Computed values

According to PBE, MoReS2Se2 in P-6m2 has a calculated bandgap energy of 0.00 eV.

At the B3LYP level, rhombohedral B2NP in R3m (+2% biaxial strain in the (0001) plane) shows a calculated bandgap energy of 2.20 eV.

According to PBE+D4, trigonal AlBN2 in P-3m1 has a calculated bandgap energy of 1.98 eV.

According to mBJ, SrPbTi2O6 in Pmm2 has a calculated bandgap energy of 3.20 eV. In experiments on Pb0.5Sr0.5TiO3 (alloy), the optical gap is 3.55 eV (film).

According to PBEsol, monoclinic Na2H8AsPO10 in Pm (at 6 GPa) has a calculated bandgap energy of 4.41 eV.

At the rSCAN level, rhombohedral Mg2Zn3O5 in R3m shows a calculated bandgap energy of 1.66 eV. When Zn0.6Mg0.4O (alloy, wurtzite, P63mc) is measured, the optical gap is 4.35 eV (film, 298 K, direct-gap plot, excitonic edge, barrier layer, optical transmittance).

According to rSCAN, rock-salt LuS in Fm-3m has a calculated bandgap energy of 0.00 eV.

According to rSCAN, tetragonal SnSiGe2 in P-4m2 (-1% uniaxial strain along [100]) has a calculated bandgap energy of 0.15 eV.

At the HSE06@PBE level, SiGe5N8 in Pm (-0.75% biaxial strain in the (010) plane) shows a calculated bandgap energy of 4.17 eV.

At the r2SCAN level, monoclinic NbW2Mo in P2/m (+1% biaxial strain in the (001) plane) shows a calculated bandgap energy of 0.00 eV.

At the PBE0@PBE level, trigonal PbCd2SSe2 in P-3m1 shows a calculated bandgap energy of 1.36 eV.

At the LDA level, orthorhombic AlBSb2 in Pmma (at 6 GPa) shows a calculated bandgap energy of 0.00 eV.

At the HSE06@PBE level, α-lithium metaaluminate shows a calculated bandgap energy of 8.32 eV.

According to PBE0, tetragonal aluminum orthovanadate (AlVO4) in I-4m2 (-0.5% biaxial strain in the (100) plane) has a calculated bandgap energy of 2.34 eV.

At the HSE06 level, hexagonal TiSiC2 in P6_3mc (+3% biaxial strain in the (0001) plane, other dimensions held) shows a calculated bandgap energy of 1.92 eV.

According to HSE06@PBE, CdHg2Te3 in C2 (+1.5% uniaxial strain along [100], other dimensions held) has a calculated bandgap energy of 0.83 eV.